Within PBEsol + Landauer transport, the bcc-Mo Σ5 (001) twist grain boundary containing Si (substituting for Mo, 1.01 solute atoms per nm²) (remark: the same calculation in r2SCAN missed its lab check on pure metals' clean boundaries; may not be converged) is found to have a solute-induced increase in specific grain boundary resistance of 0.010 fΩ m², a resistance-area product of 1.08 fΩ m², a mean electron reflection probability of 57.9 % and a ballistic Landauer conductance per unit area of 0.5362 ×10¹⁵ S/m².